Calculated properties

Crystal  Space group  Case  Functional  Displacement u⊥ from the bulk lattice site (normal to the vicinal plane, positive outwards) [angstrom]  Mean bond strain with respect to the bulk crystal [%]  εd − EF (occupied states only) [eV]
NiAl  Pm-3m  step along [011] on the Al-ended (100) surface, unreconstructed, one layer high, from the vicinal (3 -1 1) surface with terraces 6.1 Å wide, lowest-energy edge termination in PBEsol at midway chemical potentials, whose least coordinated atom is Al with 7 neighbours, with 1 fewer Al atom per period than the crystal and its terraces would have, for the Ni atom with 8 neighbours within 2.98 Å  DFT (PBEsol)  -0.17  -3.8  -1.86